DFT results

monoclinic Al₃As₂Sb [Cm]; r²SCAN (remark: doubtful); electron band mass: 0.33 m0
monoclinic GaAlP₂ [Cm], -1.5% [010] uniaxial strain; GGA-PBE; lattice parameter a: 25.60 Å; lattice parameter b: 3.838 Å; unit-cell edge length c: 6.769 Å; crystal density: 3.183 g/cm3; mean NN distance: 2.373 Å; minimum first-shell distance around Al: 2.369 Å
tetragonal Sc₂YN₃ [I4/mmm], (001) plane strained biaxially by +1.6%; GGA-PBEsol; lattice parameter a: 3.326 Å; unit-cell edge length c: 13.69 Å; crystal density: 4.843 g/cm3; mean NN distance: 2.213 Å; minimum first-shell distance around Y: 2.352 Å; longest Y–X distance (X = first-shell neighbor): 2.360 Å
tetragonal Sr₃Sn₂Te₇ [I4/mmm], pressure: 2 GPa; r²SCAN; average volume per atom: 34.6 Å^3/atom
cubic CuAlCr₄S₈ [F-43m], (001) plane strained biaxially by -0.75%; GGA-PBE (remark: without LO-TO splitting); highest phonon wavenumber at q = 0 (without LO–TO splitting): 408 1/cm
orthorhombic ZrAl₂Pb [Pmm2]; LDA; N(E) within ~0.2 eV of EF: 0.469 states/eV per atom
rhombohedral Ta₈C₅ [R-3m]; PET-MAD-S 1.6 (machine-learned potential); wavenumber of the lowest-lying optical phonon at the Brillouin zone centre (negative if imaginary): 125.6 1/cm
NiFePBr, 2D sheet; GGA-PBEsol (remark: without LO-TO splitting); highest phonon wavenumber at q = 0 (without LO–TO splitting): 438 1/cm
Ti3NbSe8 [Pm-3m], at 4.5 GPa; PET-OMat-S (machine-learned potential); average volume per atom: 20.2 Å^3/atom
rhombohedral Cd₇S₄Se₃ [R3m]; optB88-vdW; average volume per atom: 27.6 Å^3/atom
tetragonal PbSb [I-4m2]; GGA-PBE; average volume per atom: 31.7 Å^3/atom
Ga5AlN4As2 [P3m1], +0.75% shear strain between [0001] and [1-100]; HSE03; calculated Eg: 0.00 eV